Computed values

Task: estimate the r2SCAN result for the F-H complex (off-center substitutional F at the Al site, interstitial H) in Al (Fm-3m) (supercell: 108 sites, separation: 3.05 Å, shared host neighbors: none, Al neighbors: 3 for F, 3 for H).
Answer: closest H-Al contact 1.84 Å

Task: estimate the r2SCAN result for H at the asymmetric 31° grain boundary (-5 -3 4)/(-3 2 1) in θ-CuAl2 (lowest-energy configuration from the search, coverage 3.63 nm⁻²).
Answer: min. H-Al interatomic distance, d_min 1.66 Å and mean Voronoi cell volume of solute H 11.2 Å³